formula & space group & system & method & result \\
\hline
LaZn$_{2}$InAs & P4/nmm & - & WC & theoretical E$_{g}$ 0.00 eV \\
CoCuAl$_{2}$ & Pmc2$_{1}$ & - & r²SCAN & near-Fermi-level density of states (DOS, window half-width ≈ 0.2 eV) 0.404 states/eV per atom \\
Na2TaNbO6 & P4/mmm & -3% biaxial strain in the (001) plane & optB88-vdW & theoretical minimum direct energy gap 2.173 eV \\
ordered PbHf$_{0.5}$Zr$_{0.5}$O$_{3}$ & P4mm & +1.6% biaxial strain in the (110) plane & SevenNet-l3i5+D3(BJ) (machine-learned potential) & elastic strain energy 5.637 meV atom⁻¹; mean biaxial stress (tension positive) 3.680 GPa \\
KNaCoF$_{4}$ & Fmm2 & - & PBE+U & V/N 15.2 Å³/atom \\
ordered Mo$_{0.5}$W$_{0.5}$O$_{3}$ & P4mm & - & GGA-PBEsol & formation energy per atom -2.10 eV/atom \\
Li$_{3}$La & Fm$\bar{3}$m & - & GGA-PBEsol & near-Fermi-level density of states (DOS, window half-width ≈ 0.2 eV) 1.229 states/eV per atom; Fermi-surface average of v$_{F}$ 2.033 10⁵ m/s \\
YAlN$_{2}$ & P3m1 & - & revPBE & Debye temperature (elastic) 449.7 K \\